## alpha-quartz SiO2 [P3221], Ga on Si's site next to P on Si's site, charge -1, spin 1/2, about C1 symmetry, nucleus: O with 2 Si at 1.62 Å, 4.13 Å from the atom with the most spin
DD-PBE0 on HSE06 geometries results
remark: this charge is never the stable one
¹⁷O isotropic hyperfine coupling constant: -5.00 MHz
¹⁷O dipolar hyperfine coupling T (A∥ = a$_{iso}$ + 2T): -1.64 MHz
electric quadrupole interaction constant eQV_zz/h of O-17: -5.04 MHz
spin-up minus spin-down electron count in the atom's Voronoi cell: 0.009 electrons

## amorphous HfO2 with 6.7 OH per nm², tetrakis(dimethylamido)hafnium adsorbed on a full inhibitor layer of 1,3-dimethylimidazol-2-ylidene (bound by IMe + H* → C5H9N2*; 0.8 per nm²), 1.19 nm² cell
transition-state theory on optB88-vdW//r²SCAN+rVV10 results
remark: not checked against measurements; crowded by its periodic images; one patch of a glass that a learned potential made; with estimated vibrations
activation energy for molecular desorption from the Arrhenius equation at 250 °C: 1.92 eV
decadic logarithm of the molecular desorption rate constant in s⁻¹ at 150 °C: 1.8
decadic logarithm of the molecular desorption rate constant in s⁻¹ at 250 °C: 6.1
decadic logarithm of the molecular desorption rate constant in s⁻¹ at 350 °C: 9.1

## the gas-phase dissociation Ir(C5Me5)⁻ → Ir⁻ + C5Me5
ωB97M-V//ωB97X-D3(BJ) results
remark: not checked against measurements
D(0 K): 2.47 eV

## a-InGaZnO$_4$, Zn atom (bonded to 4 O; 3.61 Å from the defect) at an O vacancy holding two H (charge 0; as two H on metals; the missing O was bonded to 1 Ga and 2 Zn; nearest metals Zn at 1.5 Å, Zn at 2.7 Å, Zn at 2.8 Å, Zn at 3.5 Å and Ga at 3.5 Å)
HSE06 on r²SCAN geometries results
remark: such values missed their lab check; a learned potential made the glass; the structure isn't a minimum in HSE06; includes a lasting rearrangement of the glass
QCC C_Q for Zn-67: 26.3 MHz